Simulation summary

We ran r2SCAN+U on AlMnLiO4 (space group Imma) and found that its net spin moment is 0.00 μB per atom.
We ran r2SCAN+rVV10 on C2H8NNaO6P2 (space group P-1) and found that its elastic stiffness constant C44 is 12.8 GPa, its elastic stiffness constant C55 is 12.2 GPa, its elastic stiffness constant C66 is 18.9 GPa, its elastic stiffness constant C14 is -4.6 GPa, its elastic stiffness constant C15 is -3.1 GPa and its elastic stiffness constant C16 is 0.4 GPa.
When BeNaF3 (space group C2/c) is calculated with DFT (r2SCAN), the conduction-band effective mass along c is 0.61 m_0, the effective electron mass in the b direction is 0.62 m_0 and the electron effective mass m* parallel to the reciprocal axis a* is 0.63 m_0.
When NpCe2Tl2S6 (space group C2/m) is calculated with r2SCAN+rVV10, the mh* (∥ b) is 18 m_0 and the hole effective mass along [100] is 21 m_0.
We ran DFT (r2SCAN) on In2Au2Mg5 (space group Cmce) and found that its L* (CIELAB colour) is 93, its CIE 1976 a* coordinate is 0.00, its b* value is 0.00 and its chroma C* is 0.00.
When Sr2PtGa4Sn2 (space group I4/mmm) is calculated with DFT (r2SCAN) (remark: elastically unstable), the ρ is 7.11 g/cm^3.
We ran DFT (r2SCAN) on Mg9La2Ca (space group R-3m) and found that its magnitude of CQ(La) is 28.0 MHz and its highest pure quadrupole resonance frequency of lanthanum is 6.00 MHz.
When Zn3Au4 (space group R-3m) is calculated with DFT (r2SCAN), the volume-normalised absorption cross-section of a small spherical particle in water over 400–700 nm is 17 μm²/μm³ and the volume-normalised absorption cross-section of a small spherical particle in water over 700–1350 nm is 1.1 μm²/μm³.